First-principles data

r²SCAN run on wurtzite Al0.75Sc0.25N alloyed with Zn and Si at 4.17% and 4.17% of the cation sites, respectively, zero stress, one Al32Sc12Si2Zn2N48 special quasirandom structure (SQS), single-domain (remark: not checked against measurements) finished: piezoelectric constant e33 = 2.12 C/m², piezoelectric constant e31 = -0.67 C/m², piezoelectric constant e15 = -0.27 C/m², piezoelectric constant e31,f of a clamped film = -1.73 C/m²
PBEsol run on wurtzite GaN with La on 16.7% of the cation sites, stress-free, one quasi-random Ga40La8N48 cell, single domain (remark: not checked against measurements) finished: piezoelectric constant e33 = 0.97 C/m², piezoelectric constant e31 = -0.55 C/m², piezoelectric constant e15 = -0.45 C/m², piezoelectric constant e31,f of a clamped film = -0.91 C/m²
r²SCAN run on Cd-substituted wurtzite ZnO (8.33% cation-site substitution), zero stress, one Zn44Cd4O48 special quasirandom structure (SQS), single-domain (remark: not checked against measurements) finished: piezoelectric constant e33 = 1.30 C/m², piezoelectric constant e31 = -0.64 C/m², piezoelectric constant e15 = -0.50 C/m², piezoelectric constant e31,f of a clamped film = -1.34 C/m²
LDA run on Al-substituted wurtzite Ga0.75Sc0.25N (33.3% cation-site substitution), zero stress, one Ga20Al16Sc12N48 special quasirandom structure (SQS), single-domain (remark: not checked against measurements) finished: piezoelectric constant e33 = 1.96 C/m², piezoelectric constant e31 = -0.64 C/m², piezoelectric constant e15 = -0.30 C/m², piezoelectric constant e31,f of a clamped film = -1.63 C/m²
LDA run on polar orthorhombic (Pca21) Hf0.5Zr0.5O2 with Ga on 12.5% of the cation sites and Ta on 12.5% of the cation sites, stress-free, one quasi-random Hf12Zr12Ga4Ta4O64 cell, single domain, axis 1 the long one and 3 along the polarization as counted from fluorite (remark: not checked against measurements; functionals disagree widely) finished: piezoelectric constant e33 = -1.86 C/m²
HSE06 run on La,Ce-codoped polar orthorhombic (Pca2_1) ZrO2 with La on 12.5% and Ce on 6.25% of the cation sites and compensating vacancies on 3.12% of the O sites, no applied stress, random alloy modelled by one Zr26La4Ce2O62 SQS, single-domain, axis convention: 1 the longest axis, 3 parallel to P on the fluorite-referenced branch (remark: not checked against measurements; the polar phase is strongly distorted) finished: piezoelectric constant e33 = -0.77 C/m², piezoelectric constant e31 = -0.96 C/m², piezoelectric constant e32 = -0.95 C/m², piezoelectric constant e15 = 0.11 C/m², piezoelectric constant e24 = 0.46 C/m²
PBEsol run on o-Hf0.5Zr0.5O2 (Pca2₁, polar), biaxially strained (-3%) (101) film, one Hf16Zr16O64 special quasi-random supercell, monodomain state, direction 1 the long axis and direction 3 the polar axis, with P measured from fluorite (remark: not checked against measurements) finished: piezoelectric constant e33 = -1.97 C/m², piezoelectric constant e31 = -1.47 C/m², piezoelectric constant e32 = -2.23 C/m², piezoelectric constant e15 = -0.25 C/m², piezoelectric constant e24 = 0.70 C/m²
PBEsol run on wurtzite ZnO alloyed with Li and Ga at 25% and 25% of the cation sites, respectively, zero stress, one Zn24Li12Ga12O48 special quasirandom structure (SQS), single-domain (remark: not checked against measurements) finished: piezoelectric constant e33 = 1.21 C/m², piezoelectric constant e31 = -0.52 C/m², piezoelectric constant e15 = -0.48 C/m², piezoelectric constant e31,f of a clamped film = -1.05 C/m²
r²SCAN run on B-substituted wurtzite Al0.75Sc0.25N (8.33% cation-site substitution), (0001)-oriented film at 0% biaxial strain, single Al32Sc12B4N48 special quasirandom structure, monodomain (remark: not checked against measurements) finished: piezoelectric constant e33 = 2.15 C/m², piezoelectric constant e31 = -0.57 C/m², piezoelectric constant e15 = -0.25 C/m², piezoelectric constant e31,f of a clamped film = -1.63 C/m²
HSE06 run on Lu-substituted wurtzite Al0.67Sc0.33N (4.17% cation-site substitution), zero stress, one Al30Sc16Lu2N48 special quasirandom structure (SQS), single-domain (remark: not checked against measurements) finished: piezoelectric constant e33 = 2.64 C/m², piezoelectric constant e31 = -0.74 C/m², piezoelectric constant e15 = -0.22 C/m², piezoelectric constant e31,f of a clamped film = -2.57 C/m²
PBEsol run on ZrO2 (Pca2₁) doped with Ti at 12.5% of the cation sublattice, biaxially strained (-2%) (001) film, one Zr28Ti4O64 special quasi-random supercell, monodomain state, direction 1 the long axis and direction 3 the polar axis, with P measured from fluorite (remark: not checked against measurements) finished: piezoelectric constant e33 = -0.97 C/m², piezoelectric constant e31 = -1.39 C/m², piezoelectric constant e32 = -2.24 C/m², piezoelectric constant e15 = -0.20 C/m², piezoelectric constant e24 = 1.02 C/m²
r2SCAN+rVV10 run on In-substituted wurtzite AlN (33.3% cation-site substitution), (0001)-oriented film at +3% biaxial strain, single Al32In16N48 special quasirandom structure, monodomain (remark: not checked against measurements) finished: piezoelectric constant e33 = 1.87 C/m², piezoelectric constant e31 = -0.42 C/m², piezoelectric constant e15 = -0.21 C/m², piezoelectric constant e31,f of a clamped film = -1.13 C/m²
r2SCAN+rVV10 run on polar orthorhombic Hf0.5Zr0.5O2 (space group 29) with cation-site Nd at 18.8% and compensating O vacancies on 4.69% of the O sublattice, no applied stress, random alloy modelled by one Hf13Zr13Nd6O61 SQS, single-domain, axis convention: 1 the longest axis, 3 parallel to P on the fluorite-referenced branch (remark: not checked against measurements; the polar phase is strongly distorted) finished: piezoelectric constant e33 = 0.01 C/m², piezoelectric constant e31 = 0.54 C/m², piezoelectric constant e32 = -0.34 C/m², piezoelectric constant e15 = 0.25 C/m², piezoelectric constant e24 = 0.73 C/m²
PBEsol run on wurtzite AlN with Ca on 8.33% of the cation sites and Hf on 8.33% of the cation sites, (0001) film at 0% biaxial strain, one quasi-random Al40Ca4Hf4N48 cell, single domain (remark: not checked against measurements) finished: piezoelectric constant e33 = 1.83 C/m², piezoelectric constant e31 = -0.68 C/m², piezoelectric constant e15 = -0.36 C/m², piezoelectric constant e31,f of a clamped film = -1.48 C/m²
PBEsol run on polar orthorhombic ZrO2 (space group 29) with cation-site Mg at 3.12% and compensating O vacancies on 1.56% of the O sublattice, biaxially strained (+1%) (111) film, one Zr31MgO63 special quasi-random supercell, monodomain state, direction 1 the long axis and direction 3 the polar axis, with P measured from fluorite (remark: not checked against measurements) finished: piezoelectric constant e33 = -1.28 C/m², piezoelectric constant e31 = -1.68 C/m², piezoelectric constant e32 = -1.75 C/m², piezoelectric constant e15 = -0.29 C/m², piezoelectric constant e24 = 0.77 C/m²
PBEsol run on wurtzite Al0.67Sc0.33N with Zn on 2.08% of the cation sites and O on 2.08% of the anion sites, stress-free, one quasi-random Al31Sc16ZnN47O cell, single domain (remark: not checked against measurements) finished: piezoelectric constant e33 = 2.98 C/m², piezoelectric constant e31 = -0.80 C/m², piezoelectric constant e15 = -0.26 C/m², piezoelectric constant e31,f of a clamped film = -3.09 C/m²
HSE06 run on Nd-substituted wurtzite AlN (16.7% cation-site substitution), zero stress, one Al40Nd8N48 special quasirandom structure (SQS), single-domain (remark: not checked against measurements) finished: piezoelectric constant e33 = 1.36 C/m², piezoelectric constant e31 = -0.64 C/m², piezoelectric constant e15 = -0.47 C/m², piezoelectric constant e31,f of a clamped film = -1.13 C/m²
r2SCAN+rVV10 run on wurtzite AlN alloyed with Ca and Si at 16.7% and 16.7% of the cation sites, respectively, (0001)-oriented film at +1% biaxial strain, single Al32Ca8Si8N48 special quasirandom structure, monodomain (remark: not checked against measurements) finished: piezoelectric constant e33 = 1.26 C/m², piezoelectric constant e31 = -0.49 C/m², piezoelectric constant e15 = -0.29 C/m², piezoelectric constant e31,f of a clamped film = -0.94 C/m²
PBEsol run on wurtzite Al0.75Sc0.25N with Ca on 8.33% of the cation sites and Hf on 8.33% of the cation sites, stress-free, one quasi-random Al28Sc12Hf4Ca4N48 cell, single domain (remark: not checked against measurements) finished: piezoelectric constant e33 = 2.85 C/m², piezoelectric constant e31 = -0.78 C/m², piezoelectric constant e15 = -0.27 C/m², piezoelectric constant e31,f of a clamped film = -3.00 C/m²
PBEsol run on polar orthorhombic HfO2 (space group 29) with cation-site La at 6.25% and compensating O vacancies on 1.56% of the O sublattice, biaxially strained (+1%) (001) film, one Hf30La2O63 special quasi-random supercell, monodomain state, direction 1 the long axis and direction 3 the polar axis, with P measured from fluorite (remark: not checked against measurements) finished: piezoelectric constant e33 = -1.68 C/m², piezoelectric constant e31 = -2.14 C/m², piezoelectric constant e32 = -1.59 C/m², piezoelectric constant e15 = -0.46 C/m², piezoelectric constant e24 = 0.51 C/m²
LDA run on wurtzite ZnO with Mg on 50% of the cation sites, (0001) film at -3% biaxial strain, one quasi-random Zn24Mg24O48 cell, single domain (remark: not checked against measurements) finished: piezoelectric constant e33 = 1.10 C/m², piezoelectric constant e31 = -0.77 C/m², piezoelectric constant e15 = -0.64 C/m², piezoelectric constant e31,f of a clamped film = -1.27 C/m²
LDA run on B-substituted wurtzite Al0.67Sc0.33N (2.08% cation-site substitution), zero stress, one Al31Sc16BN48 special quasirandom structure (SQS), single-domain (remark: not checked against measurements) finished: piezoelectric constant e33 = 2.99 C/m², piezoelectric constant e31 = -0.84 C/m², piezoelectric constant e15 = -0.26 C/m², piezoelectric constant e31,f of a clamped film = -3.09 C/m²
LDA run on polar orthorhombic (Pca21) Hf0.5Zr0.5O2 with Lu on 18.8% of the cation sites and compensating vacancies on 4.69% of the O sites, stress-free, one quasi-random Hf13Zr13Lu6O61 cell, single domain, axis 1 the long one and 3 along the polarization as counted from fluorite (remark: not checked against measurements; the polar phase is strongly distorted) finished: piezoelectric constant e33 = -0.46 C/m², piezoelectric constant e31 = 0.94 C/m², piezoelectric constant e32 = -0.55 C/m², piezoelectric constant e15 = 0.31 C/m², piezoelectric constant e24 = 0.95 C/m²
r²SCAN run on GaN (wurtzite, compensated vacancies, cation sites 2.08% vacant, N sites 2.08% vacant), Ga47N47 supercell, zero stress, monodomain (remark: not checked against measurements) finished: piezoelectric constant e33 = 0.70 C/m², piezoelectric constant e31 = -0.46 C/m², piezoelectric constant e15 = -0.28 C/m², piezoelectric constant e31,f of a clamped film = -0.63 C/m²
r2SCAN+rVV10 run on hexagonal wurtzite AlN containing lanthanum on 16.7% of cation sites, arranged as whole columns along [0001], Al40La8N48 supercell, zero stress, monodomain (remark: not checked against measurements) finished: piezoelectric constant e33 = 0.90 C/m², piezoelectric constant e31 = -0.49 C/m², piezoelectric constant e15 = -0.54 C/m², piezoelectric constant e31,f of a clamped film = -0.72 C/m²
HSE06 run on polar Pca2₁ phase of HfO2 with 6.25 cat.% Y and 6.25 cat.% Nb, no applied stress, random alloy modelled by one Hf28Y2Nb2O64 SQS, single-domain, axis convention: 1 the longest axis, 3 parallel to P on the fluorite-referenced branch (remark: not checked against measurements) finished: piezoelectric constant e33 = -1.34 C/m², piezoelectric constant e31 = -2.10 C/m², piezoelectric constant e32 = -1.50 C/m², piezoelectric constant e15 = -0.33 C/m², piezoelectric constant e24 = 0.60 C/m²
r2SCAN+rVV10 run on wurtzite AlN alloyed with Ca and V at 4.17% and 2.08% of the cation sites, respectively, zero stress, one Al45Ca2VN48 special quasirandom structure (SQS), single-domain (remark: not checked against measurements) finished: piezoelectric constant e33 = 1.54 C/m², piezoelectric constant e31 = -0.58 C/m², piezoelectric constant e15 = -0.31 C/m², piezoelectric constant e31,f of a clamped film = -1.08 C/m²
r2SCAN+rVV10 run on Pca2_1 HfO2 with 12.5 cat.% Y clustered on adjacent cation sites and compensating V_O on 3.12% of O sites, fully relaxed (zero stress), Hf28Y4O62 supercell, single ferroelectric domain, Voigt axes 1 ∥ long lattice vector and 3 ∥ P counted from fluorite (remark: not checked against measurements; functionals disagree widely) finished: piezoelectric constant e33 = 0.07 C/m²
PBEsol run on Y-substituted wurtzite Al0.83Sc0.17N (4.17% cation-site substitution), zero stress, one Al38Sc8Y2N48 special quasirandom structure (SQS), single-domain (remark: not checked against measurements) finished: piezoelectric constant e33 = 2.06 C/m², piezoelectric constant e31 = -0.72 C/m², piezoelectric constant e15 = -0.33 C/m², piezoelectric constant e31,f of a clamped film = -1.74 C/m²
r2SCAN+rVV10 run on ZrO2 (Pca2₁) doped with Ce at 12.5% of the cation sublattice, biaxially strained (0%) (001) film, one Zr28Ce4O64 special quasi-random supercell, monodomain state, direction 1 the long axis and direction 3 the polar axis, with P measured from fluorite (remark: not checked against measurements) finished: piezoelectric constant e33 = -1.82 C/m², piezoelectric constant e31 = -1.48 C/m², piezoelectric constant e32 = -1.81 C/m², piezoelectric constant e15 = -0.17 C/m², piezoelectric constant e24 = 0.73 C/m²
r²SCAN run on wurtzite GaN alloyed with Be and Zr at 8.33% and 8.33% of the cation sites, respectively, zero stress, one Ga40Be4Zr4N48 special quasirandom structure (SQS), single-domain (remark: not checked against measurements) finished: piezoelectric constant e33 = 0.97 C/m², piezoelectric constant e31 = -0.41 C/m², piezoelectric constant e15 = -0.25 C/m², piezoelectric constant e31,f of a clamped film = -0.71 C/m²
HSE06 run on HfO2:Zr in the polar orthorhombic phase at 25% cation substitution, the dopants filling adjacent (100) cation planes in turn, fully relaxed (zero stress), Hf24Zr8O64 supercell, single ferroelectric domain, Voigt axes 1 ∥ long lattice vector and 3 ∥ P counted from fluorite (remark: not checked against measurements) finished: piezoelectric constant e33 = -1.32 C/m², piezoelectric constant e31 = -1.88 C/m², piezoelectric constant e32 = -1.50 C/m², piezoelectric constant e15 = -0.31 C/m², piezoelectric constant e24 = 0.57 C/m²